LAK on r²SCAN geometries run on a-InGaZnO (In:Ga:Zn = 1:3:2), Ga atom (bonded to 4 O at 1.83 to 1.91 Å), defect-free, quenched sample 2 (remark: such values missed their lab check; a learned potential made the glass) finished: ⁷¹Ga C_Q = -14.8 MHz
r²SCAN+rVV10 run on a-SiO2 with a surface OH coverage of 4.1 per nm², H2O adsorbed on a full inhibitor layer of acetic acid (bound by AcOH + OH* → C2H3O2* + H2O; 3.4 per nm²), 1.45 nm² cell (remark: this method missed its lab check on layers' densities and losses; one patch of a glass that a learned potential made; the slab has a lower form) finished: molecular E_ads, negative for exothermic adsorption = -0.62 eV